First-principles data

We ran HSE06 on Zn substituting for Al (site 4 of 4) in Mo3Al8 (space group C2/m) (1 in 24) and found that its DOS near EF (about ±0.4 eV) is 0.228 states/eV per atom. When a neutral carbon interstitial defect (C_i) in Ni6In2BiSb (space group P-6m2, hexagonal) (30 atoms/cell) is calculated with PBEsol, the DOS near EF (about ±0.4 eV) is 0.564 states/eV per atom.